Computed values

AuPtRhMg (Pmmm, No. 47) was studied in SCAN+rVV10, where its density of states within about 0.2 eV of the Fermi level equals 0.880 states/eV per atom and its mean Fermi velocity equals 4.194 10⁵ m/s.
Within WC, HfPdZn4 (P4/mmm) is found to have a density of states within about 0.2 eV of the Fermi level of 0.458 states/eV per atom.